Calculated properties

DFT-PBEsol run on In2Ag in Fm-3m finished: resistivity at 300 K = 7.5 μΩ cm
DFT-PBEsol run on Ba2PCl in R-3m (remark: without LO-TO splitting) finished: top optical phonon = 222 cm⁻¹
DFT-r2SCAN run on B6P5N in P-62m (remark: doubtful: it includes the strain energy of another functional's geometry) finished: energy of formation = -0.14 eV per atom
PET-MAD-S 1.6 (machine-learned potential) run on Zn3Ag2 in R-3m finished: energy of formation = -0.04 eV per atom